## YbNi2As2 (space group #69)
r2SCAN meta-GGA results
computed E_gap: 0.00 eV

## (110) Zr2AgIn surface (space group #123), slab thickness = 8.8 Å
HLE17 results
computed E_gap: 0.00 eV

## VCr5Mo (space group P21/m)
BEEF-vdW results
computed E_gap: 0.00 eV

## YSc5Ga2O2 (space group #38)
HSEsol+SOC results
computed E_gap: 0.00 eV